Al in Fm-3m, cleavage through a sheet of La on Al sites in the (111) plane, 3.63 La per nm² or 1 per 4 primitive cells of the plane, neutral cell, cut between atomic planes 2.30 Å apart by RPBE on rescaled r2SCAN geometries (remark: not checked against measurements; the guests by themselves already part the crystal) => relaxed work of separation (both faces together) 0.841 J/m²